Calculated properties

HSE06+D3(BJ) gives the oxygen dangling bond (two hafnium neighbors) with added hydrogen close to the interface of amorphous HfO₂ on single-layer MoS₂ (at a depth of 1.5 Å in amorphous HfO₂ from interface 2) (remark: one site in one model; shallow levels aren't counted; a lower structure may be missing) a charge state stable throughout the bandgap of single-layer MoS₂ of 0.00 e.